DFT results

Formula	Space group	System	Method	Remark	Result
beta-BaCu₂S₂	-	shear strain of +1.8% between the [001] and [100] directions	MACE-MPA-0 (machine-learned potential)	-	ΔE vs. the undeformed cell 0.392 meV atom⁻¹; σ_shear 0.355 GPa
tetragonal Ti₂TaNbCo₁₂	P4/mmm, #123	+0.8% [100] uniaxial strain	SevenNet-0 (machine-learned potential)	-	ΔE vs. the undeformed cell 0.204 meV atom⁻¹; axial stress under uniaxial loading (tensile positive) 0.700 GPa
trigonal barium titanium selenide (BaTiSe₃)	P3m1, #156	shear strain of +1.5% between the [0001] and [112̄0] directions	PET-OMat-S (machine-learned potential)	-	ΔE vs. the undeformed cell 0.452 meV atom⁻¹; σ_shear 0.368 GPa
monoclinic MoRu₆	C2/m, #12	(001) plane strained biaxially by -2.4%, remaining dimensions unchanged	SevenNet-l3i5 (machine-learned potential)	-	ΔE vs. the undeformed cell 39.61 meV atom⁻¹; mean in-plane stress σ∥ (positive = tensile) -20.19 GPa
rhombohedral H₆SeSBr₂	R3m, #160	(0001) in-plane biaxial strain of -0.5%	MACE-MPA-0+D3(BJ) (machine-learned potential)	-	ΔE vs. the undeformed cell 0.065 meV atom⁻¹; mean in-plane stress σ∥ (positive = tensile) -0.124 GPa
Co4NiAl3	P4mm	+2.25% shear strain between [001] and [100]	PET-OMat-S (machine-learned potential)	-	ΔE vs. the undeformed cell 2.232 meV atom⁻¹; σ_shear 2.637 GPa
tetragonal Fe₂Co₃Cu₃	P4̄m2, #115	+2% strain along the [110] axis, no transverse cell relaxation	PET-OMat-S (machine-learned potential)	-	ΔE vs. the undeformed cell 3.761 meV atom⁻¹; axial stress under uniaxial loading (tensile positive) 5.130 GPa
tetragonal Fe₃Pt₁₂Al	P4/mmm, #123	(001) in-plane biaxial strain of +0.75%	DFT-HSE06	doubtful	ΔE vs. the undeformed cell 1.485 meV atom⁻¹; mean in-plane stress σ∥ (positive = tensile) 2.194 GPa
rhombohedral Hf₂Nb₂WC₅	R3m, #160	(0001) in-plane biaxial strain of -0.8%	MACE-MPA-0 (machine-learned potential)	-	ΔE vs. the undeformed cell 2.626 meV atom⁻¹; mean in-plane stress σ∥ (positive = tensile) -4.567 GPa
Zn4Cd6SeSTe8	P1	-1% biaxial strain in the (001) plane	MACE-MPA-0 (machine-learned potential)	-	ΔE vs. the undeformed cell 1.091 meV atom⁻¹; mean in-plane stress σ∥ (positive = tensile) -0.548 GPa
CdI2-type nickel dioxide	-	shear strain of +3.38% between the [112̄0] and [11̄00] directions	MACE-MPA-0+D3(BJ) (machine-learned potential)	-	ΔE vs. the undeformed cell 2.327 meV atom⁻¹; σ_shear 2.111 GPa
orthorhombic BaCaPb	Pnma, #62	(100) in-plane biaxial strain of -0.5%	DFT-r2SCAN	-	ΔE vs. the undeformed cell 0.503 meV atom⁻¹; mean in-plane stress σ∥ (positive = tensile) -0.309 GPa
orthorhombic molybdenum trioxide (MoO₃)	Cmcm, #63	(100) in-plane biaxial strain of -1.6%	DFT (LDA)	-	ΔE vs. the undeformed cell 4.555 meV atom⁻¹; mean in-plane stress σ∥ (positive = tensile) -3.980 GPa
orthorhombic La₄GeSi₃	Pmm2, #25	(001) in-plane biaxial strain of +1.5%	PET-MAD-S 1.6 (machine-learned potential)	-	ΔE vs. the undeformed cell 4.377 meV atom⁻¹; mean in-plane stress σ∥ (positive = tensile) 1.789 GPa
rhombohedral Pd₃Cu₂In₂	R3̄m, #166	(0001) in-plane biaxial strain of -0.5%	SevenNet-0 (machine-learned potential)	-	ΔE vs. the undeformed cell 0.568 meV atom⁻¹; mean in-plane stress σ∥ (positive = tensile) -1.103 GPa
FeCoNi6	Cmcm	+0.5% biaxial strain in the (010) plane	MEAM (force field)	-	ΔE vs. the undeformed cell 0.398 meV atom⁻¹; mean in-plane stress σ∥ (positive = tensile) 1.140 GPa
tetragonal TaMo₂B₂	P4/mbm, #127	(001) plane strained biaxially by +2.4%, remaining dimensions unchanged	DFT-r2SCAN	doubtful	ΔE vs. the undeformed cell 29.17 meV atom⁻¹
orthorhombic BaPbTi₂O₆	Amm2, #38	+2.4% strain along the [010] axis, no transverse cell relaxation	SCAN	-	ΔE vs. the undeformed cell 5.181 meV atom⁻¹; axial stress under uniaxial loading (tensile positive) 5.910 GPa
monoclinic In₄AlN₅	Cm, #8	(001) plane strained biaxially by -1.5%, remaining dimensions unchanged	PET-OMat-S+D3(BJ) (machine-learned potential)	-	ΔE vs. the undeformed cell 6.691 meV atom⁻¹; mean in-plane stress σ∥ (positive = tensile) -5.055 GPa
BaCrS2	P4/nmm	+3% biaxial strain in the (001) plane	MACE-MPA-0 (machine-learned potential)	-	ΔE vs. the undeformed cell 15.91 meV atom⁻¹; mean in-plane stress σ∥ (positive = tensile) 3.280 GPa
monoclinic Zn₃CdHgSeTe₄	Pm, #6	+3% [010] uniaxial strain	DFT-r2SCAN	-	ΔE vs. the undeformed cell 4.120 meV atom⁻¹; axial stress under uniaxial loading (tensile positive) 1.464 GPa
trigonal TaNbN₂	P3̄m1, #164	(112̄0) in-plane biaxial strain of -0.75%	PET-OMat-S (machine-learned potential)	-	ΔE vs. the undeformed cell 2.522 meV atom⁻¹; mean in-plane stress σ∥ (positive = tensile) -4.848 GPa
Ba2TlNbO6	R-3	+0.8% uniaxial strain along [0001]	DFT-PBEsol	-	ΔE vs. the undeformed cell 0.439 meV atom⁻¹; axial stress under uniaxial loading (tensile positive) 1.186 GPa
Pt2NiCu9	Cmmm	+3% biaxial strain in the (001) plane	EAM (force field)	-	ΔE vs. the undeformed cell 7.206 meV atom⁻¹; mean in-plane stress σ∥ (positive = tensile) 2.938 GPa